First-principles data

At the harmonic transition-state theory on rev-vdW-DF2 level, *MoO2Cl2 + *H → *MoO2Cl + *HCl on MoSi2(10-11) (hexagonal, Si-terminated) (remark: this method missed its lab check on barriers; the saddle is only one stage's, and another may be higher; DFT didn't follow the whole path) shows a log10 of the forward rate constant in s⁻¹ (200 °C, per site at unit coverages) of -2.0, a log10 of the forward rate constant in s⁻¹ (300 °C, per site at unit coverages) of 0.7, a log10 of the forward rate constant in s⁻¹ (400 °C, per site at unit coverages) of 2.7 and a log10 of the backward rate constant in s⁻¹ (300 °C, per site at unit coverages) of 7.8.
According to harmonic transition-state theory on optB88-vdW//rev-vdW-DF2, the reaction cyclo[C(CH2CH3)(O)CCCHCH]* → cyclo[C(CH2CH3)(O)CCCCH]* + H* on Ru(10-15) (remark: the same calculation in rev-vdW-DF2 missed its lab check on barriers) has a log10 of the forward rate constant in s⁻¹ (200 °C) of 5.7, a log10 of the forward rate constant in s⁻¹ (300 °C) of 7.1, a log10 of the forward rate constant in s⁻¹ (400 °C) of 8.0 and a log10 of the backward rate constant in s⁻¹ (300 °C, per site at unit coverages) of 6.8.
According to harmonic transition-state theory on optB88-vdW//rev-vdW-DF2, the reaction CH3CH(CH3)NCCHNC(C)CH3* → CH3CH(CH3)NCCHN* + CH3CC* on Al/Co-terminated CoAl(110) (remark: the same calculation in rev-vdW-DF2 missed its lab check on barriers; the program warned about an electronic state) has a log10 of the forward rate constant in s⁻¹ (200 °C) of 4.9, a log10 of the forward rate constant in s⁻¹ (300 °C) of 6.4, a log10 of the forward rate constant in s⁻¹ (400 °C) of 7.5 and a log10 of the backward rate constant in s⁻¹ (300 °C, per site at unit coverages) of 5.2.
According to harmonic transition-state theory on optB88-vdW//rev-vdW-DF2, SiCl2(a) → SiCl(a) + Cl(a) on the Mo(110) facet (remark: the same calculation in rev-vdW-DF2 missed its lab check on barriers; further bonds break past the saddle) has a log10 of the forward rate constant in s⁻¹ (200 °C) of 12.5, a log10 of the forward rate constant in s⁻¹ (300 °C) of 12.5, a log10 of the forward rate constant in s⁻¹ (400 °C) of 12.5, a log10 of the backward rate constant in s⁻¹ (300 °C, per site at unit coverages) of 1.3 and a log10 of the reaction probability per collision from the gas (300 °C) of 0.0.
According to harmonic transition-state theory on RPBE//rev-vdW-DF2, CH3* + O* → CH2* + OH* on Ir(211) has a log10 of the forward rate constant in s⁻¹ (200 °C, per site at unit coverages) of -1.6, a log10 of the forward rate constant in s⁻¹ (300 °C, per site at unit coverages) of 1.0, a log10 of the forward rate constant in s⁻¹ (400 °C, per site at unit coverages) of 2.9 and a log10 of the backward rate constant in s⁻¹ (300 °C, per site at unit coverages) of 0.1.
At the harmonic transition-state theory on optB88-vdW//rev-vdW-DF2 level, the reaction NiCl* + H* → Ni* + HCl* on Si-terminated NiSi2(111) (remark: the same calculation in rev-vdW-DF2 missed its lab check on barriers; the path may rise further; only an estimate, as no saddle converged) shows a log10 of the forward rate constant in s⁻¹ (200 °C, per site at unit coverages) of 0.1, a log10 of the forward rate constant in s⁻¹ (300 °C, per site at unit coverages) of 2.5, a log10 of the forward rate constant in s⁻¹ (400 °C, per site at unit coverages) of 4.1 and a log10 of the backward rate constant in s⁻¹ (300 °C, per site at unit coverages) of 11.6.
At the harmonic transition-state theory on RPBE//rev-vdW-DF2 level, the reaction CH2C* → CHC* + H* on Al-terminated Al3Ta(110) shows a log10 of the forward rate constant in s⁻¹ (200 °C) of 0.7, a log10 of the forward rate constant in s⁻¹ (300 °C) of 2.9, a log10 of the forward rate constant in s⁻¹ (400 °C) of 4.5 and a log10 of the backward rate constant in s⁻¹ (300 °C, per site at unit coverages) of 8.3.
According to harmonic transition-state theory on optB88-vdW//rev-vdW-DF2, Ir(CH2CHCH2)3(a) → Ir(CH2CHCH2)2(a) + CH2CHCH2(a), IrAl(110), Al/Ir termination (remark: the same calculation in rev-vdW-DF2 missed its lab check on barriers; only an estimate, as no saddle converged) has a log10 of the forward rate constant in s⁻¹ (200 °C) of 6.4, a log10 of the forward rate constant in s⁻¹ (300 °C) of 7.8, a log10 of the forward rate constant in s⁻¹ (400 °C) of 8.7 and a log10 of the reaction probability per collision from the gas (300 °C) of -4.0.